DFT results

| formula | case | functional | remark | result |
|---|---|---|---|---|
| Ru substituting for Ni at the Σ5 (310)[001] symmetric tilt grain boundary in fluorite NiSi2 | one solute atom per 0.92 nm² | PBEsol | not checked against measurements | segregation energy at the most stable site, relative to a substitutional site in bulk NiSi2 (negative = favorable segregation) 0.05 eV |
| Ni substituting for Si at the coincidence interface of Si-terminated NiSi2(111) with N-terminated TiN(111) | substituting for Si 3.2 Å from the interface plane, one antisite atom per 0.88 nm², matched at 7:12 surface cells, rotated by 10.9°, TiN strained by -2.8% and -2.8% | r2SCAN | not checked against measurements; an idealized interface, with no sites tried inside the TiN | impurity segregation energy with respect to a substitutional lattice site in bulk NiSi2 (negative if bound) 1.04 eV |